formula & symmetry & method & hole-band spin splitting [meV] & valence-band spin-splitting constant [eV Å] & spin-orbit-induced spin splitting in the conduction band [meV] & linear spin-splitting coefficient of the conduction band [eV Å] \\
\hline
InF$_3$ & Pnma & r2SCAN+SOC & 0.00 & 0.00 & 0.00 & 0.00 \\